DFT results

formula; symmetry; system; functional; remark; m_e* [m_e]
orthorhombic HfSi2O6; C222, #21; under 4 GPa pressure; GGA-PBE; -; 0.56
monoclinic B6P5N; Cm, #8; under +3% shear between [100] and [010]; DFT-LDA; doubtful; 0.36
monoclinic SrC2N2Se2; C2/c, #15; at the lattice parameters of SrC2N2S2; r2SCAN meta-GGA; -; 1.40
rhombohedral ordered Sc0.5Al0.5N; R-3m, #166; uniaxial [11-20] strain of +3%; optB88-vdW; doubtful; 0.40
monoclinic HfSiN2O; P21, #4; -; PBE+U; doubtful; 2.89
cubic perovskite rubidium lead iodide; -; at the lattice parameters of CsPbI3; r2SCAN meta-GGA; -; 0.18
monoclinic ordered Sn0.5Ge0.5Se0.25Te0.75; Cm, #8; uniaxial [001] strain of +1.6%; r2SCAN meta-GGA; -; 0.16
orthorhombic ordered Cd0.5Mg0.5S0.5Se0.5; Pmm2, #25; -; r2SCAN meta-GGA; -; 0.20